Simulation summary

Crystal	System	Theory	Remark	Solute segregation energy to the energetically preferred site from a substitutional site in bulk MoSi2 (negative if bound) [eV]
Ti substituting for Mo at the (103)[010] symmetric tilt grain boundary in C11b MoSi2	one solute atom per 0.99 nm²	RPBE	not checked against measurements	-0.44